[SG4] ZnLa₃O in Pm3̄m: minimum optical phonon frequency ω_min at the Γ point (imaginary modes negative) = 62.01 1/cm
[HSE06] Mn₂CoGe in F4̄3m, ε_[001] = +1.5%, uniaxial: D(E) averaged from about 0.2 eV below to about 0.2 eV above E_F = 0.167 states/eV per atom, spin polarization near the Fermi level = 63.17 %, largest single-site spin moment (m_max) = 3.985 μ_B, E_strain = 0.456 meV per atom, uniaxial stress (tension positive) = 0.626 GPa